Simulation summary

At the HSE06 on r2SCAN geometries level, an O atom (bonded to 1 In and 3 Ga; 3.93 Å from the defect) at interstitial H (charge +1; as a hydroxyl; nearest metals Ga at 2.5 Å, In at 2.6 Å, Ga at 2.6 Å, Ga at 2.7 Å and In at 2.8 Å) in amorphous indium gallium oxide with an atomic In:Ga ratio of 1:1 (remark: such values missed their lab check; a learned potential made the glass; includes a lasting rearrangement of the glass) shows a ¹⁷O quadrupole coupling C_Q (eQV_zz/h) of 3.07 MHz.
According to HSE06 on r2SCAN geometries, an O atom (bonded to 4 In; 2.93 Å from the defect) at interstitial H (charge +1; as a hydroxyl; nearest metals In at 2.6 Å, Ga at 2.6 Å, In at 2.7 Å, In at 2.8 Å and In at 3.5 Å) in amorphous In-Ga oxide (In:Ga = 2:1) (remark: such values missed their lab check; a learned potential made the glass) has a ¹⁷O quadrupole coupling C_Q (eQV_zz/h) of -2.08 MHz.
According to r2SCAN, an O atom (bonded to 2 Ga and 1 Zn at 1.82 to 2.09 Å) in amorphous gallium zinc oxide with an atomic Ga:Zn ratio of 5:1 (defect-free, quenched sample 6) (remark: such values missed their lab check; a learned potential made the glass) has a ¹⁷O quadrupole coupling C_Q (eQV_zz/h) of 5.81 MHz and an asymmetry parameter η of the electric field gradient tensor of 0.25.
According to LAK on r2SCAN geometries, an O atom (bonded to 3 Ga; 4.00 Å from the defect) at an O vacancy holding one H (charge +1; as H on metal; the missing O was bonded to 3 Ga; nearest metals Ga at 1.8 Å, Ga at 1.9 Å, Ga at 2.8 Å, Ga at 3.5 Å and Ga at 3.7 Å) in amorphous gallium zinc oxide with an atomic Ga:Zn ratio of 2:1 (remark: such values missed their lab check; a learned potential made the glass; includes a lasting rearrangement of the glass) has a ¹⁷O quadrupole coupling C_Q (eQV_zz/h) of 5.25 MHz.
At the LAK on r2SCAN geometries level, an O atom (bonded to 2 In and 1 Ga; to 2 In, 1 Ga and 1 Zn without the defect; 2.51 Å from the defect) at an O vacancy (charge +2; the missing O was bonded to 4 In; nearest metals In at 2.3 Å, In at 2.5 Å, In at 2.6 Å, Zn at 3.2 Å and In at 3.4 Å) in amorphous In-Ga-Zn oxide (In:Ga:Zn = 4:2:3) (remark: such values missed their lab check; a learned potential made the glass) shows a ¹⁷O quadrupole coupling C_Q (eQV_zz/h) of 4.64 MHz.
At the r2SCAN level, an O atom (bonded to 2 In and 2 Zn; to 2 In and 1 Zn without the defect; 3.53 Å from the defect) at interstitial H (charge +1; as a hydroxyl; nearest metals Zn at 2.3 Å, Zn at 2.5 Å, In at 2.7 Å, In at 2.7 Å and In at 2.7 Å) in amorphous indium zinc oxide with an atomic In:Zn ratio of 1:2 (remark: such values missed their lab check; a learned potential made the glass) shows a ¹⁷O quadrupole coupling C_Q (eQV_zz/h) of -2.59 MHz and an asymmetry parameter η of the electric field gradient tensor of 0.86.
At the HSE06 on r2SCAN geometries level, an O atom (bonded to 3 Ga; 2.82 Å from the defect) at an O vacancy holding one H (charge -1; as H on metal; the missing O was bonded to 3 Ga; nearest metals Ga at 2.0 Å, Ga at 2.0 Å, Ga at 2.6 Å, In at 3.2 Å and Ga at 3.3 Å) in amorphous indium gallium oxide with an atomic In:Ga ratio of 1:2 (remark: such values missed their lab check; a learned potential made the glass; metals trap two of the electrons, and in HSE06 such forms are almost never as stable as charge +1) shows a ¹⁷O quadrupole coupling C_Q (eQV_zz/h) of 4.50 MHz.
At the r2SCAN level, an O atom (bonded to 2 In and 2 Zn; 3.82 Å from the defect) at interstitial H (charge +1; as a hydroxyl; nearest metals Zn at 2.5 Å, Zn at 2.5 Å, In at 2.6 Å, Zn at 2.9 Å and Zn at 2.9 Å) in amorphous In-Zn oxide (In:Zn = 1:1) (remark: such values missed their lab check; a learned potential made the glass) shows a ¹⁷O quadrupole coupling C_Q (eQV_zz/h) of 1.89 MHz and an asymmetry parameter η of the electric field gradient tensor of 0.23.
At the HSE06 on r2SCAN geometries level, an O atom (bonded to 1 In and 3 Zn; 3.87 Å from the defect) at interstitial H (charge -1; as H on metal; nearest metals Zn at 1.6 Å, Zn at 1.7 Å, Zn at 2.7 Å, In at 2.9 Å and Zn at 3.2 Å) in amorphous indium zinc oxide with an atomic In:Zn ratio of 1:3 (remark: such values missed their lab check; a learned potential made the glass; usually not the lowest form at this charge; includes a lasting rearrangement of the glass) shows a ¹⁷O quadrupole coupling C_Q (eQV_zz/h) of 3.03 MHz.
According to LAK on r2SCAN geometries, an O atom (neighbours Ga at 1.83 Å (which has 4 O), Ga at 1.88 Å (4 O), Ga at 1.90 Å (4 O); 3.37 Å from the defect) at an O vacancy holding one H (charge -1; as H on metal; the missing O was bonded to 3 Ga; nearest metals Ga at 1.9 Å, Ga at 2.0 Å, Ga at 2.2 Å, Ga at 3.0 Å and Ga at 3.2 Å) in amorphous-phase Ga2O3 (remark: such values missed their lab check; a learned potential made the glass; metals trap two of the electrons) has a ¹⁷O quadrupole coupling C_Q (eQV_zz/h) of 5.49 MHz and an asymmetry parameter η of the electric field gradient tensor of 0.46.
According to HSE06 on r2SCAN geometries, an O atom (bonded to 1 In, 1 Ga and 1 Zn; 3.90 Å from the defect) at interstitial H (charge +1; as a hydroxyl; nearest metals In at 2.4 Å, In at 2.6 Å, Ga at 3.0 Å, In at 3.1 Å and In at 3.3 Å) in amorphous mixed oxide of indium, gallium and zinc in the atomic proportions 3:2:1 (remark: such values missed their lab check; a learned potential made the glass) has a ¹⁷O quadrupole coupling C_Q (eQV_zz/h) of 4.58 MHz.
According to HSE06 on r2SCAN geometries, an O atom (bonded to 2 Ga and 1 Zn; to 2 Ga and 2 Zn without the defect; 2.12 Å from the defect) at interstitial H (charge -1; as a hydroxyl; nearest metals Ga at 2.5 Å, Zn at 2.6 Å, Ga at 2.7 Å, Zn at 2.7 Å and Zn at 2.7 Å) in amorphous gallium zinc oxide with an atomic Ga:Zn ratio of 1:2 (remark: such values missed their lab check; a learned potential made the glass; metals trap two of the electrons, and in HSE06 such forms are almost never as stable as charge +1) has a ¹⁷O quadrupole coupling C_Q (eQV_zz/h) of 4.28 MHz.
At the HSE06 on r2SCAN geometries level, an O atom (bonded to 1 In, 1 Ga and 1 Zn; to 1 In, 1 Ga and 2 Zn without the defect; 3.37 Å from the defect) at interstitial H (charge -1; as a hydroxyl; nearest metals Zn at 2.5 Å, Zn at 2.6 Å, In at 2.8 Å, Ga at 2.9 Å and Zn at 3.1 Å) in low-density a-InGaZnO4 model with ρ = 5.24 g·cm⁻³ (remark: such values missed their lab check; a learned potential made the glass; the structure isn't a minimum in HSE06; metals trap two of the electrons, and in HSE06 such forms are almost never as stable as charge +1) shows a ¹⁷O quadrupole coupling C_Q (eQV_zz/h) of 4.65 MHz.
According to r2SCAN, an O atom (bonded to 4 Zn at 1.93 to 1.97 Å) in amorphous mixed oxide of indium, gallium and zinc in the atomic proportions 1:1:4 (defect-free, quenched sample 6) (remark: such values missed their lab check; a learned potential made the glass) has a ¹⁷O quadrupole coupling C_Q (eQV_zz/h) of -2.51 MHz and an asymmetry parameter η of the electric field gradient tensor of 0.88.
According to HSE06 on r2SCAN geometries, an O atom (bonded to 3 Ga at 1.85 to 1.96 Å) in amorphous indium gallium oxide with an atomic In:Ga ratio of 1:5 (defect-free, quenched sample 5) (remark: such values missed their lab check; a learned potential made the glass) has a ¹⁷O quadrupole coupling C_Q (eQV_zz/h) of 6.73 MHz.
According to r2SCAN, an O atom (bonded to 1 In and 2 Ga; 3.18 Å from the defect) at an O vacancy (charge +2; the missing O was bonded to 2 In and 1 Ga; nearest metals Ga at 2.1 Å, In at 2.5 Å, In at 2.7 Å, In at 3.1 Å and In at 3.2 Å) in amorphous indium gallium oxide with an atomic In:Ga ratio of 3:1 (remark: such values missed their lab check; a learned potential made the glass) has a ¹⁷O quadrupole coupling C_Q (eQV_zz/h) of 5.46 MHz and an asymmetry parameter η of the electric field gradient tensor of 0.17.
At the r2SCAN level, an O atom (bonded to 3 In at 2.06 to 2.10 Å) in amorphous mixed oxide of indium, gallium and zinc in the atomic proportions 4:1:1 (defect-free, quenched sample 6) (remark: such values missed their lab check; a learned potential made the glass) shows a ¹⁷O quadrupole coupling C_Q (eQV_zz/h) of 4.90 MHz and an asymmetry parameter η of the electric field gradient tensor of 0.27.
According to r2SCAN, an O atom (bonded to 3 In at 2.09 to 2.10 Å) in amorphous indium zinc oxide with an atomic In:Zn ratio of 5:1 (defect-free, quenched sample 3) (remark: such values missed their lab check; a learned potential made the glass) has a ¹⁷O quadrupole coupling C_Q (eQV_zz/h) of 5.08 MHz and an asymmetry parameter η of the electric field gradient tensor of 0.49.
At the r2SCAN level, an O atom (bonded to 1 In and 3 Zn; 2.57 Å from the defect) at interstitial H (charge +1; as a hydroxyl; nearest metals Zn at 2.4 Å, Zn at 2.6 Å, Zn at 2.6 Å, Zn at 2.8 Å and Zn at 2.9 Å) in amorphous indium zinc oxide with an atomic In:Zn ratio of 1:5 (remark: such values missed their lab check; a learned potential made the glass; includes a lasting rearrangement of the glass) shows a ¹⁷O quadrupole coupling C_Q (eQV_zz/h) of 2.22 MHz and an asymmetry parameter η of the electric field gradient tensor of 0.55.
At the HSE06 on r2SCAN geometries level, an O atom (bonded to 4 In; 3.98 Å from the defect) at interstitial H (charge +1; as a hydroxyl; nearest metals In at 2.5 Å, In at 2.6 Å, In at 2.6 Å, In at 3.0 Å and In at 3.4 Å) in amorphous In2O3 (remark: such values missed their lab check; a learned potential made the glass) shows a ¹⁷O quadrupole coupling C_Q (eQV_zz/h) of 2.89 MHz.
At the LAK on r2SCAN geometries level, an O atom (bonded to 1 In, 1 Ga and 1 Zn; 3.51 Å from the defect) at an O vacancy holding one H (charge -1; as H on metal; the missing O was bonded to 1 In and 2 Ga; nearest metals In at 1.8 Å, Ga at 1.8 Å, Ga at 2.4 Å, Ga at 3.2 Å and Ga at 3.3 Å) in amorphous mixed oxide of indium, gallium and zinc in the atomic proportions 1:4:1 (remark: such values missed their lab check; a learned potential made the glass; metals trap two of the electrons, and in HSE06 such forms are almost never as stable as charge +1) shows a ¹⁷O quadrupole coupling C_Q (eQV_zz/h) of -3.62 MHz.
According to HSE06 on r2SCAN geometries, an O atom (of a hydroxyl; neighbours Zn at 2.03 Å (which has 4 O), In at 2.22 Å (5 O), Ga at 2.27 Å (5 O); H at 0.975 Å; 0.98 Å from the defect) at interstitial H (charge +1; as a hydroxyl; nearest metals Zn at 2.2 Å, Zn at 2.4 Å, In at 2.6 Å, Zn at 2.6 Å and Ga at 2.9 Å) in amorphous mixed oxide of indium, gallium and zinc in the atomic proportions 1:3:2 (remark: such values missed their lab check; a learned potential made the glass) has a ¹⁷O quadrupole coupling C_Q (eQV_zz/h) of -5.88 MHz and an asymmetry parameter η of the electric field gradient tensor of 0.35.
According to r2SCAN, an O atom (bonded to 2 In and 2 Zn; to 2 In and 1 Zn without the defect; 3.90 Å from the defect) at interstitial H (charge -1; as a hydroxyl; nearest metals In at 2.6 Å, In at 2.7 Å, Ga at 2.7 Å, In at 2.8 Å and In at 3.0 Å) in amorphous mixed oxide of indium, gallium and zinc in the atomic proportions 2:1:2 (remark: such values missed their lab check; a learned potential made the glass; it may ionize in a larger cell; metals trap two of the electrons, and in HSE06 such forms are almost never as stable as charge +1; includes a lasting rearrangement of the glass) has a ¹⁷O quadrupole coupling C_Q (eQV_zz/h) of 3.47 MHz and an asymmetry parameter η of the electric field gradient tensor of 0.44.
At the HSE06 on r2SCAN geometries level, an O atom (bonded to 1 Ga and 2 Zn; 3.11 Å from the defect) at an O vacancy (charge +2; the missing O was bonded to 2 Ga and 1 Zn; nearest metals Ga at 1.7 Å, Ga at 2.0 Å, Zn at 2.3 Å, Ga at 2.6 Å and Ga at 2.7 Å) in amorphous Ga-Zn oxide (Ga:Zn = 1:1) (remark: such values missed their lab check; a learned potential made the glass) shows a ¹⁷O quadrupole coupling C_Q (eQV_zz/h) of 4.87 MHz.